DFT results

Zn3AuIr2 (space group C2/m), indium substituting for zinc (In_{Zn}) (8-fold site), site fraction 1/12
functional: DFT-LDA
average DOS within approximately ±0.4 eV of the Fermi level: 0.253 states/eV per atom

NbTa4Hf3C8 (space group P2/m), neutral tantalum vacancy (V_{Ta}) (site 1 of 3), simulation box of 32 atoms
functional: HSE
average DOS within approximately ±0.4 eV of the Fermi level: 0.173 states/eV per atom

Sn7Ge4Si3 (space group Cm), arsenic substituting for germanium (As_{Ge}) (next to 3 Ge and 1 Sn), site fraction 1/12
functional: vdW-DF3-opt2
average DOS within approximately ±0.4 eV of the Fermi level: 0.161 states/eV per atom

AgPd7 (space group Fm-3m)
functional: mBEEF
average DOS within approximately ±0.4 eV of the Fermi level: 1.306 states/eV per atom

AlIn3N2P2 (space group P3m1), neutral aluminum on the phosphorus site (Al_{P}) (next to 4 In), simulation box of 32 atoms
functional: GGA-PBEsol
average DOS within approximately ±0.4 eV of the Fermi level: 0.068 states/eV per atom

tetragonal AlPt3 (space group P4/mbm)
functional: r2SCAN+SOC
average DOS within approximately ±0.4 eV of the Fermi level: 0.521 states/eV per atom

Ge3Si2C (space group Cm)
functional: N12
average DOS within approximately ±0.4 eV of the Fermi level: 0.085 states/eV per atom

CuZr4C2 (space group Cmcm), neutral copper on the zirconium site (Cu_{Zr}) (next to 3 C), simulation box of 28 atoms
functional: r²SCAN
average DOS within approximately ±0.4 eV of the Fermi level: 0.605 states/eV per atom

Sn3Cu2AuPd6 (space group Pmmm)
functional: r²SCAN
average DOS within approximately ±0.4 eV of the Fermi level: 0.406 states/eV per atom

Na3B20 (space group P2/m), C substituting for B (site 2 of 6), 1 in 40
functional: r2SCAN+rVV10
average DOS within approximately ±0.4 eV of the Fermi level: 0.043 states/eV per atom

Ni2TiTaSr2As4 (space group C222)
functional: r2SCAN+rVV10
average DOS within approximately ±0.4 eV of the Fermi level: 0.577 states/eV per atom
alloy formation enthalpy from the I-4m2 parent compounds SrTaNiAs2 and SrTiNiAs2: -4.051 meV/atom

Mo2Zr2C3 (space group R3m)
functional: r²SCAN
average DOS within approximately ±0.4 eV of the Fermi level: 0.520 states/eV per atom